First-principles data

* La$_{10}$Ge$_{4}$N$_{3}$ in I4/mmm: r2SCAN CIELAB lightness L* 73, CIE a* -2, b* 3, chroma C* 3
* Ru$_{2}$GaSn in Fm$\bar{3}$m: r2SCAN CIELAB lightness L* 74, CIE a* -8, b* 2, chroma C* 9
* BaCa$_{2}$Pd in Cmcm: r2SCAN CIELAB lightness L* 80, CIE a* 0.00, b* 11, chroma C* 11
* La$_{3}$GaN in Pm$\bar{3}$m: r2SCAN+rVV10 CIELAB lightness L* 78, CIE a* 6, b* 1, chroma C* 6
* TbAuSn in P6$_{3}$mc: r2SCAN CIELAB lightness L* 80, CIE a* -1, b* 1, chroma C* 1
* IrZnSn in P4/nmm: r2SCAN CIELAB lightness L* 73, CIE a* -1, b* 0.00, chroma C* 1
* Sc$_{2}$TiRu$_{2}$ in Cmmm: r2SCAN CIELAB lightness L* 77, CIE a* 0.00, b* 2, chroma C* 2
* ordered Ba$_{0.5}$Sr$_{0.5}$Au in Amm2: r2SCAN CIELAB lightness L* 67, CIE a* 14, b* 9, chroma C* 17